DFT results

Ba$_2$YO$_3$F in P4/nmm by r2SCAN -> average net Bader charge per Ba atom 1.55 e, average net Bader charge per Y atom 2.16 e, average net Bader charge per O atom -1.46 e, average net Bader charge per F atom -0.88 e
Cu2MoO5 in C2/m by HSE06 -> computed bandgap energy 3.07 eV
La$_3$In$_4$Ge in I4/mcm by r2SCAN (remark: elastically unstable) -> second-order elastic constant C$_{11}$ 105 GPa, second-order elastic constant C$_{12}$ 28.9 GPa, second-order elastic constant C$_{13}$ 33.2 GPa, second-order elastic constant C$_{33}$ 106 GPa, second-order elastic constant C$_{44}$ 25.1 GPa, second-order elastic constant C$_{66}$ -0.6 GPa
Ni$_7$Ir$_3$Si$_4$ in C2/m by r2SCAN -> formation enthalpy -0.40 eV per atom
MgInSn$_6$ in P4/mmm by r2SCAN -> CIELAB lightness L* 94, CIELAB red-green coordinate a* 0.00, b* value 0.00, chroma in the CIE L*a*b* colour space 0.00
Sr2Ca5Sn3N2 in Cmmm by r2SCAN -> avg. Bader vol. (Sr) 20.2 Å³, avg. Bader vol. (Ca) 15.2 Å³, avg. Bader vol. (Sn) 49.4 Å³, avg. Bader vol. (N) 21.3 Å³
FrTlS in Pnma by r2SCAN+rVV10 -> effective hole mass along the crystallographic c axis 1.9 m0, m*$_h$,b 3.2 m0, a-axis hole effective mass 5.4 m0
Sc$_4$CNS$_2$ in P-3m1 by r2SCAN -> avg. Bader vol. (Sc) 9.8 Å³, avg. Bader vol. (C) 17.8 Å³, avg. Bader vol. (N) 15.8 Å³, avg. Bader vol. (S) 23.1 Å³
YMg$_2$Cu$_2$ in P2$_1$/m by r2SCAN -> avg. Bader vol. (Y) 17.7 Å³, avg. Bader vol. (Mg) 8.5 Å³, avg. Bader vol. (Cu) 31.9 Å³
Mg14MnCrO16 in Pmmm by r2SCAN+U -> number of electrons in occupied 3d states per Mn atom 5.2, mean energy of the filled manganese 3d states measured from the valence band edge -4.61 eV, number of electrons in occupied 3d states per Cr atom 4.5, mean energy of the filled chromium 3d states measured from the valence band edge -2.95 eV, number of electrons in occupied 2p states per O atom 5.5, mean energy of the filled oxygen 2p states measured from the valence band edge -6.00 eV
TlPO$_3$ in P-42$_1$c by r2SCAN shifted to the HSE06 gap -> optical absorption edge at 1 μm⁻¹ (direct transitions only) 4.61 eV, computed absorption onset energy minus bandgap 0.08 eV, optical absorption edge at 10 μm⁻¹ (direct transitions only) 5.35 eV, direct-transition absorption coefficient α(589 nm) 0.00 per μm, theoretical maximum power conversion efficiency of a 0.5 μm thick solar cell from direct absorption 0.0 %
NaLiOsCl$_6$ in P-31c by r2SCAN -> distance to the convex hull 10 meV atom⁻¹, crystal binding energy relative to isolated atoms 3.33 eV per atom, density 3.46 g/cm^3, heat of formation with spin-orbit effects included -1.283 eV per atom
Bi$_6$TaO$_{12}$ in R-3 by r2SCAN -> formation enthalpy -1.58 eV per atom
CuGa5Te8 in C2 by r2SCAN+rVV10 -> computed change in the smallest direct energy gap per unit volumetric strain -0.69 eV, K 37.9 GPa
C$_2$H$_4$LiNaO$_5$ in P-1 by r2SCAN+rVV10 -> average net Bader charge per Na atom 0.89 e, average net Bader charge per Li atom 0.90 e, average net Bader charge per H atom 0.34 e, average net Bader charge per C atom 1.73 e, average net Bader charge per O atom -1.32 e
FeSbTe in Pmn21 by r2SCAN + SOC -> orbital magnetic moment of iron with spins along c 0.061 Bohr magnetons, orbital magnetic moment of tellurium with spins along c -0.003 Bohr magnetons, Fe orbital magnetic moment (spin quantization axis along b) 0.073 Bohr magnetons, Te orbital magnetic moment (spin quantization axis along b) -0.001 Bohr magnetons